aniline adsorbed on bare rutile GeO2(110), coverage 0.93 per nm², intact by rev-vdW-DF2//r2SCAN+rVV10 (remark: depends on the slab's thickness) => adsorption energy (negative if bound) -1.94 eV
SiH4 adsorbed on Si-terminated NbSi2(10-12) precovered with 7.8 CH3 per nm², 1.53 nm² cell by optB88-vdW//rev-vdW-DF2 (remark: the same calculation in rev-vdW-DF2 missed its lab check on clean surfaces; the surface itself rearranges; the layer rearranges into a higher form than its reference, and a lower one may exist; may include a further rebuilding of the surface) => adsorption energy (negative if bound) -0.05 eV
RuF4/Al-terminated RuAl(100) with an C precoverage of 7.4 nm⁻², surface cell area 1.07 nm² by optB88-vdW//rev-vdW-DF2 (remark: the same calculation in rev-vdW-DF2 missed its lab check on clean surfaces; the surface itself rearranges; the layer rearranges into a lower form than its reference; the search may have missed a lower arrangement of the layer) => adsorption energy (negative if bound) -8.23 eV, change in adsorption energy from the clean surface (positive if weaker) 0.39 eV
Si3H8 adsorbed on the Ni/Si-terminated (111) surface of NiSi at an acetylacetonate precoverage of 1.9 nm⁻², 1.54 nm² cell, acac: acetylacetonate by r2SCAN+rVV10//rev-vdW-DF2 (remark: the same calculation in rev-vdW-DF2 missed its lab check on clean surfaces; an adsorbed state may be short-lived) => adsorption energy (negative if bound) -0.54 eV
CO2* on Si/Ti-terminated Ti5Si3(0001) by RPBE//rev-vdW-DF2 (remark: the same calculation in rev-vdW-DF2 missed its lab check; the program warned about an electronic state) => adsorption energy (negative if bound) -1.46 eV, formation energy (against H2O(g), CH4(g) and H2(g)) 0.56 eV
Br adatom on H-terminated Si(111), each top Si atom bearing one H, 0.87 adsorbates per nm² by HSE06-D3//r2SCAN+rVV10 (remark: not checked against measurements) => adsorption energy (negative if bound) -1.05 eV, adsorption energy (against half a free Br2 molecule) 0.11 eV
O3 on a GaAs(100)-(2×2) surface terminated by As-S heterodimers, 0.78 intact molecules per nm² by RPBE-D3//r2SCAN+rVV10 (remark: not checked against measurements; at best metastable, as a reacted form is lower in r2SCAN+rVV10) => adsorption energy (negative if bound) -1.02 eV
HCOOH adsorbed on Ru(0001) precovered with 1.9 (MeCp) per nm², 1.59 nm² cell by optB88-vdW//rev-vdW-DF2 (remark: the same calculation in rev-vdW-DF2 missed its lab check on clean surfaces) => adsorption energy (negative if bound) -0.86 eV